Relaxed structures from a DFT study of interstitial Cu in Zn2SnO4 (P4122)

They can include metastable forms and reference structures, such as a clean host or a free molecule. Learned potentials proposed many of the starting structures, and made any amorphous part.

A periodic cell (CuO64Sn16Zn32, charge +3), relaxed in DD-RSH-CAM with forces of up to 0.13 eV/Å left:
113
Lattice="6.133 6.133 -8.6148 6.133 -6.133 -8.6148 -6.133 6.133 -8.6148" pbc="T T T"
Zn 4.642 6.222 -23.672
O 4.575 3.226 -21.663
O 4.579 6.032 -21.635
Zn 6.102 4.757 -21.398
O 7.669 3.207 -21.338
O 2.929 4.572 -19.524
O 6.22 4.559 -19.356
O 9.056 1.591 -19.257
O 2.907 1.653 -19.312
Sn 7.594 3.088 -19.289
O 2.93 7.73 -19.336
Zn 4.553 4.607 -18.288
O 1.545 0.25 -17.426
O 1.596 3.001 -17.37
O 1.559 9.084 -17.421
O 7.701 0.082 -17.258
Sn 3.072 1.532 -17.267
O 7.704 2.887 -17.29
O 1.544 6.258 -17.331
Sn 3.05 7.579 -17.307
O 4.521 0.11 -17.192
Zn 6.133 1.393 -17.218
Sn 9.212 1.428 -17.23
O 10.711 0.062 -17.145
O 4.571 2.942 -17.147
O 4.508 6.229 -17.119
Zn 1.551 4.639 -16.154
Zn 7.682 4.565 -16.122
O 3.204 1.582 -15.215
O 9.342 1.603 -15.189
O 2.952 7.899 -15.233
Zn 4.795 0.079 -15.105
O -0.093 1.549 -15.138
O 6.057 1.606 -15.141
Sn -1.431 3.063 -15.084
Sn 4.677 3.07 -15.084
Zn -1.439 6.042 -15.107
Zn 4.746 6.065 -15.067
Sn -1.468 9.183 -15.079
O 0.227 10.374 -15.078
O 9.412 -1.575 -15.01
O 3.201 4.54 -14.961
O 6.047 4.54 -15.022
O -0.081 4.555 -15.023
Cu 1.557 9.073 -15.004
O 0.159 7.865 -14.937
Zn 1.552 1.516 -14.011
Zn 7.686 1.578 -14.02
O 4.48 -2.916 -13.074
O 4.501 -0.107 -13.078
Zn 0.826 7.51 -13.096
Zn 6.119 -1.384 -12.968
O -1.576 3.201 -13.03
O 4.551 3.177 -13.038
O 4.523 6.031 -12.99
O -1.521 6.071 -13.006
O 7.729 -2.909 -12.871
Sn 3.044 -1.452 -12.876
Sn 9.196 -1.44 -12.946
O 1.558 -0.122 -12.861
O 7.711 -0.092 -12.946
O 7.742 3.235 -12.873
Zn -0.011 4.58 -12.872
Sn 3.08 4.621 -12.899
Sn -3.042 4.706 -12.934
Zn 6.136 4.745 -12.944
O 1.614 3.125 -12.792
O 1.535 5.855 -12.709
Zn 4.556 1.531 -11.894
Zn -1.52 1.551 -11.852
Zn 4.541 7.676 -11.873
Zn -1.66 7.691 -11.833
O 6.2 -1.537 -10.88
Sn 7.586 3.075 -10.859
O -3.198 4.555 -10.899
O 0.134 7.689 -10.913
O 6.19 -4.493 -10.778
Sn 7.558 -3.017 -10.804
O 2.939 -1.59 -10.842
Zn 7.54 0.012 -10.843
O 6.224 1.583 -10.822
O 0.088 4.476 -10.756
O 2.959 4.466 -10.838
O 6.236 4.572 -10.829
Zn 1.41 -0.007 -10.726
O 0.088 1.537 -10.686
Sn 1.464 3.01 -10.743
Zn 1.412 6.018 -10.66
O 2.947 1.541 -10.642
Zn 4.612 -1.558 -9.694
Zn -1.56 4.579 -9.695
Zn 4.598 4.57 -9.704
Zn 6.095 1.372 -8.806
Zn 6.097 -4.642 -8.67
O 1.619 2.895 -8.678
O 1.586 0.073 -8.618
Zn -0.006 1.362 -8.601
Sn 3.074 1.416 -8.601
O 4.544 -3.207 -8.519
O 4.59 0.083 -8.531
O -1.628 2.919 -8.512
O 4.608 2.871 -8.489
Zn -4.677 4.763 -7.978
Zn 1.526 4.564 -7.556
O -0.155 1.552 -6.497
O 3.276 1.554 -6.543
Sn -1.477 3.044 -6.484
O -0.174 4.561 -6.461
O 3.223 -1.6 -6.361
O -3.277 4.258 -6.373
Zn 1.526 1.551 -5.391
O 1.596 -0.075 -4.292
Zn 1.356 0.07 -2.253

A periodic cell (CuO64Sn16Zn32, charge +3), relaxed in DD-RSH-CAM with forces of up to 0.12 eV/Å left:
113
Lattice="6.133 6.133 -8.6148 6.133 -6.133 -8.6148 -6.133 6.133 -8.6148" pbc="T T T"
O 4.536 3.235 -21.667
O 4.555 6.035 -21.635
O 7.657 3.22 -21.436
Zn 6.088 4.782 -21.394
O 2.916 4.556 -19.502
O 6.224 4.55 -19.394
O 2.875 1.637 -19.286
O 9.042 1.595 -19.284
Sn 7.589 3.082 -19.349
O 2.938 7.729 -19.338
Zn 4.568 4.578 -18.302
O 1.555 0.201 -17.363
O 1.617 9.061 -17.36
O 7.683 0.099 -17.288
Sn 9.192 1.449 -17.252
O 7.67 2.888 -17.335
O 1.582 2.982 -17.341
O 1.566 6.265 -17.31
Sn 3.12 7.553 -17.318
O 4.526 0.11 -17.187
Sn 3.067 1.524 -17.248
O 4.574 6.196 -17.195
O 10.672 0.066 -17.129
Zn 6.137 1.4 -17.148
O 4.577 2.923 -17.145
Zn 1.549 4.64 -16.15
Zn 7.655 4.575 -16.133
O 3.219 7.742 -15.284
O 3.202 1.582 -15.202
O 9.297 1.63 -15.198
Zn 4.782 0.067 -15.088
O -0.132 1.547 -15.128
O 6.047 1.612 -15.114
Sn -1.453 3.081 -15.097
Sn 4.671 3.085 -15.078
Zn -1.451 6.059 -15.11
Zn 4.701 6.119 -15.071
O 0.118 10.466 -15.12
O 9.358 -1.556 -14.997
Zn 10.671 0.13 -15.04
O 3.193 4.535 -14.966
O -0.097 4.564 -15.031
O 6.032 4.56 -15.026
O 0.048 7.92 -14.92
Cu 1.71 8.903 -14.889
Zn 1.54 1.53 -14.018
Zn 7.665 1.586 -13.986
O 4.517 -2.917 -13.075
O 4.522 -0.094 -13.056
Zn 6.116 -1.39 -12.95
O -1.586 3.209 -13.04
O 4.553 3.194 -13.034
O 4.537 6.032 -12.974
O -1.53 6.09 -13.008
Zn 0.609 7.482 -13.046
Sn 3.064 -1.447 -12.912
Sn 9.168 -1.438 -12.917
O 1.559 -0.124 -12.898
O 7.698 -0.082 -12.911
Zn 0 4.573 -12.896
Sn 3.078 4.645 -12.907
Sn -3.049 4.706 -12.919
Zn 6.134 4.745 -12.94
O 7.717 -2.917 -12.838
O 1.615 3.138 -12.809
O 7.737 3.238 -12.845
O 1.529 5.882 -12.757
Zn 4.579 1.549 -11.889
Zn -1.519 1.564 -11.855
Zn 4.55 7.683 -11.883
Zn -1.74 7.703 -11.829
O 0.12 7.704 -11.04
O 2.933 -1.604 -10.879
O 6.195 -1.537 -10.855
O -3.188 4.553 -10.877
Sn 7.533 -3.028 -10.771
Zn 1.424 -0.008 -10.758
Zn 7.528 0.014 -10.808
O 6.23 1.597 -10.777
Sn 1.475 3.017 -10.762
Sn 7.598 3.078 -10.822
O 0.1 4.487 -10.788
O 2.956 4.486 -10.848
O 6.24 4.564 -10.803
O 6.175 -4.513 -10.735
O 0.107 1.537 -10.725
O 2.956 1.544 -10.666
Zn 1.415 6.028 -10.692
Zn 4.596 -1.551 -9.696
Zn -1.524 4.581 -9.703
Zn 4.599 4.575 -9.697
Zn 6.117 1.388 -8.753
O 1.606 0.053 -8.665
O 1.629 2.899 -8.704
Zn 6.093 -4.689 -8.632
Zn 0.022 1.348 -8.625
Sn 3.072 1.411 -8.631
O -1.566 2.926 -8.552
O 4.519 -3.2 -8.524
O 4.597 0.092 -8.534
O 4.583 2.882 -8.481
Zn -4.391 4.707 -7.914
Zn 1.513 4.572 -7.582
O 3.22 1.538 -6.56
O -0.075 1.548 -6.526
Sn -1.402 3.034 -6.507
Sn 4.558 3.043 -6.463
O -0.134 4.577 -6.456
O 3.2 -1.588 -6.356
O -3.144 4.281 -6.373
Zn 1.519 1.538 -5.375
O 1.597 -0.075 -4.257
Zn 1.341 0.052 -2.213

A periodic cell (CuO64Sn16Zn32, charge +2, atomic moments summing to 1 μB), relaxed in r2SCAN with forces of up to 0.11 eV/Å left:
113
Lattice="6.133 6.133 -8.6148 6.133 -6.133 -8.6148 -6.133 6.133 -8.6148" pbc="T T T"
Zn 4.776 6.142 -23.707
O 4.565 3.186 -21.636
O 4.581 6.075 -21.61
Sn 3.088 4.697 -21.549
Zn 6.166 4.83 -21.541
O 7.7 3.343 -21.398
O 2.906 4.576 -19.467
O 6.201 4.61 -19.422
O 2.908 7.667 -19.35
O 2.888 1.567 -19.31
O 9.041 1.596 -19.31
Sn 7.61 3.165 -19.331
Zn 4.577 4.571 -18.329
O 1.579 2.864 -17.356
O 7.701 0.09 -17.283
Sn 3.086 1.39 -17.252
O 7.679 2.909 -17.302
Sn 3.163 7.608 -17.319
O 1.597 9.037 -17.341
O 4.634 0.083 -17.239
O 10.706 0.052 -17.192
Sn 9.232 1.441 -17.244
O 4.585 2.897 -17.191
O 4.611 6.198 -17.245
Zn 6.173 1.395 -17.146
O 1.587 6.284 -16.952
Zn 1.541 4.364 -16.192
Zn 1.572 10.679 -16.154
O 3.315 7.646 -15.25
O -0.041 1.581 -15.159
O 3.22 1.575 -15.191
O 9.353 1.582 -15.179
Zn 4.768 -0.001 -15.088
O 6.077 1.572 -15.113
Sn -1.428 3.065 -15.102
Sn 4.707 3.068 -15.105
O -0.056 4.586 -15.053
O 6.076 4.571 -15.052
Zn -1.47 6.124 -15.11
Zn 4.825 6.149 -15.125
Sn -1.45 9.23 -15.106
O 3.224 -1.57 -15.01
O 9.345 -1.561 -15.008
O 3.192 4.537 -15.026
Cu 1.669 6.56 -15.023
O -0.099 7.672 -14.964
O -0.052 10.695 -15.03
Zn 1.575 1.569 -14.024
Zn 7.711 1.567 -14.02
O 1.58 6.085 -13.137
Zn 0.623 7.839 -13.125
O 4.57 -2.911 -13.019
Zn 6.155 -1.389 -12.965
O 4.609 -0.049 -12.994
O -1.563 3.207 -13.03
O 4.573 3.209 -13.034
Zn 6.151 4.766 -12.955
O -1.551 6.064 -12.988
O 4.578 6.077 -13.009
O 7.725 -2.923 -12.855
Sn 3.101 -1.399 -12.933
O 7.72 -0.068 -12.931
O 1.609 -0.011 -12.87
O 1.596 3.237 -12.865
O 7.721 3.208 -12.858
Zn -0.007 4.694 -12.931
Sn 3.109 4.692 -12.941
Zn -1.528 1.559 -11.882
Zn 4.596 1.565 -11.884
Zn 4.551 7.7 -11.886
Zn -1.71 7.669 -11.848
O 0.16 7.722 -11.091
Zn 7.525 0.036 -10.907
O -3.184 4.545 -10.871
O 0.101 4.616 -10.87
O 2.917 4.631 -10.884
O 6.188 4.567 -10.852
Sn 7.542 -3.063 -10.798
O 2.978 -1.525 -10.844
O 6.234 -1.512 -10.802
Zn 1.389 0.044 -10.791
Sn 1.455 3.09 -10.794
Sn 7.575 3.089 -10.79
O 6.169 -4.557 -10.74
O 0.073 1.606 -10.738
O 2.961 1.624 -10.709
O 6.225 1.56 -10.745
Zn 1.405 6.137 -10.695
Zn 4.61 -1.525 -9.688
Zn -1.524 4.592 -9.734
Zn 4.584 4.585 -9.716
O 1.599 0.072 -8.694
Zn 6.129 1.425 -8.704
O 1.616 2.963 -8.731
O -4.547 6.158 -8.693
Zn 6.146 -4.794 -8.64
O 4.558 -3.187 -8.552
O 4.608 0.102 -8.566
Zn 0.043 1.395 -8.634
Sn 3.085 1.454 -8.646
O 4.61 2.927 -8.552
O -1.533 2.969 -8.567
Zn 1.563 -1.528 -7.548
Zn 1.561 4.584 -7.538
O -0.021 1.595 -6.554
O 3.208 1.6 -6.575
Sn -1.423 3.073 -6.475
O 3.21 -1.573 -6.397
O -0.054 4.576 -6.433
Zn 1.564 1.566 -5.404
Sn 3.071 -1.438 -4.322
O 1.585 -0.051 -4.272
Zn 1.347 0.006 -2.18
